{"compound": "Cu2CdSiSe4", "space_group": "Pmn21", "system": "Ta substituting for Cd, 1 in 4", "method": "r2SCAN+D3(BJ)-ATM", "remark": "doubtful: it includes the strain energy of another functional's geometry", "substitutional energy [eV]": 2.90}